tetragonal ordered Cd0.2Zn0.8Se (#119) was studied in r2SCAN with HSE06 band edges, where its p-type doping limit above the VBM equals -0.40 eV and its n-type pinning energy below the conduction band minimum equals -0.23 eV.
CuGaTeS (Cc) was studied in r2SCAN with HSE06 band edges, where its p-type doping limit above the VBM equals -0.22 eV and its n-type pinning energy below the conduction band minimum equals 0.66 eV.
Within r2SCAN with HSE06 band edges, cubic Na3SbO3 (#217) (remark: only lower bounds) is found to have a p-type doping limit above the VBM of 0.30 eV and an n-type pinning energy below the conduction band minimum of 0.35 eV.
hexagonal MoWTe2Se2 (#187) was studied in r2SCAN+rVV10 with HSE06 band edges (remark: only lower bounds), where its p-type doping limit above the VBM equals -1.18 eV and its n-type pinning energy below the conduction band minimum equals -1.18 eV.